Task: estimate the PET-OMAD-S (machine-learned potential) result for ZrCuAl (P-62m).
Answer: G<sub>VRH</sub> 66.24 GPa, isotropic Young's modulus in the Voigt–Reuss–Hill (VRH) scheme 167.2 GPa, elastic tensor component C<sub>11</sub> 194.9 GPa, elastic tensor component C<sub>12</sub> 67.05 GPa, elastic tensor component C<sub>13</sub> 91.41 GPa and elastic tensor component C<sub>33</sub> 166.6 GPa

Q: What does PET-OMAD-S (machine-learned potential) give for monoclinic InZnAu<sub>6</sub>Sc<sub>8</sub> (C2/m)?
A: The G<sub>VRH</sub> is 37.49 GPa, the isotropic Young's modulus in the Voigt–Reuss–Hill (VRH) scheme is 100.0 GPa, the VRH Poisson's ratio is 0.334, the aggregate compressional wave velocity V<sub>P</sub> is 4.010 km/s, the transverse elastic wave velocity in the polycrystal is 2.002 km/s and the Debye temperature (elastic) is 250.2 K.

Q: What does PET-OMat-S (machine-learned potential) give for cubic Zn<sub>2</sub>AgHf (Fm-3m)?
A: The G<sub>VRH</sub> is 38.00 GPa, the isotropic Young's modulus in the Voigt–Reuss–Hill (VRH) scheme is 101.8 GPa, the elastic tensor component C<sub>11</sub> is 134.9 GPa, the elastic tensor component C<sub>12</sub> is 90.59 GPa, the elastic tensor component C<sub>44</sub> is 54.51 GPa and the VRH Poisson's ratio is 0.339.

Q: What does PET-OMat-S (machine-learned potential) give for Ta3W (Immm)?
A: The G<sub>VRH</sub> is 55.70 GPa, the isotropic Young's modulus in the Voigt–Reuss–Hill (VRH) scheme is 153.3 GPa, the VRH Poisson's ratio is 0.376, the aggregate compressional wave velocity V<sub>P</sub> is 4.053 km/s, the transverse elastic wave velocity in the polycrystal is 1.807 km/s and the Debye temperature (elastic) is 233.0 K.